First-principles data

According to rev-vdW-DF2, MoHCp2 adsorbed on Mo(111) (remark: some starts fell apart, so it may be short-lived) has a minimum Mo-Mo bond length between adsorbate and surface of 2.44 angstrom, a smallest bond length between C of the adsorbate and Mo of the surface of 2.32 angstrom, a smallest bond length between H of the adsorbate and Mo of the surface of 1.94 angstrom, a longest Mo-C bond length in the adsorbate of 2.64 angstrom, a d_max(C-C) within the adsorbate of 1.44 angstrom and a d(Mo–H) in the adsorbate of 1.88 angstrom.

According to rev-vdW-DF2, MoO(NH2) on β-Mo2N(001) with both Mo and N atoms in the terminating layer has a minimum Mo-Mo bond length between adsorbate and surface of 2.61 angstrom, a smallest bond length between N of the adsorbate and Mo of the surface of 2.19 angstrom, a smallest bond length between O of the adsorbate and Mo of the surface of 2.03 angstrom, a d(Mo–N) in the adsorbate of 2.11 angstrom, a d(N–H) in the adsorbate of 1.03 angstrom and a d(Mo–O) in the adsorbate of 1.83 angstrom.